Computed values

When cubic ordered Na$_{1.5}$Li$_{1.5}$Hg in Pn$\bar{3}$m is calculated with r²SCAN, the calculated E$_{gap}$ is 0.00 eV. When monoclinic ordered Sr$_{1.5}$Ca$_{0.5}$MgAs$_{2}$ in Cm is calculated with HSE06, the calculated E$_{gap}$ is 1.78 eV. We ran an optimally tuned hybrid with spin-orbit coupling on defect chalcopyrite CdIn$_{2}$Te$_{4}$ and found that its calculated E$_{gap}$ is 1.59 eV. As measured, it has a band gap of 1.15 eV (293 K, indirect, unpolarized, optical absorption). We ran r²SCAN+rVV10 on hexagonal Co2 I1 Th2 in P6$_{3}$/mmc (spin-unpolarized) and found that its calculated E$_{gap}$ is 0.00 eV. We ran HSEsol on trigonal Na2 Sn1 Te2 in P$\bar{3}$m1 and found that its calculated E$_{gap}$ is 1.25 eV. We ran r²SCAN on orthorhombic B4 Re1 V3 in Pmm2 and found that its calculated E$_{gap}$ is 0.00 eV. When orthorhombic Cl2 N1 Re1 in Imm2 is calculated with HSE06, the calculated E$_{gap}$ is 2.00 eV. We ran HSE06 on orthorhombic Se4 Tl2 Zn3 in C222 and found that its calculated E$_{gap}$ is 1.86 eV. When rhombohedral Be7 S3 Se4 in R3 is calculated with HSEsol, the calculated E$_{gap}$ is 3.50 eV. When tetragonal Ba2 O6 Sr1 Ta1 in I4/m is calculated with r²SCAN, the calculated E$_{gap}$ is 0.00 eV. We ran HSE06 on trigonal K1 Rh1 S6 Sn2 in P$\bar{3}$1m and found that its calculated E$_{gap}$ is 2.91 eV. When alpha-TiNI in Pmmn is calculated with r²SCAN, the calculated E$_{gap}$ is 0.10 eV. When trigonal Fe1 Ge1 Mn1 in P$\bar{3}$m1 is calculated with GGA-PBE, the calculated E$_{gap}$ is 0.00 eV. We ran r²SCAN on rhombohedral Ga3 Li2 Pt2 Sn1 in R3m and found that its calculated E$_{gap}$ is 0.00 eV. We ran r²SCAN on YCo2Ga in Pmma and found that its calculated E$_{gap}$ is 0.00 eV. We ran r²SCANh on trigonal Ca1 P2 Zn2 in P$\bar{3}$m1 and found that its calculated E$_{gap}$ is 1.60 eV.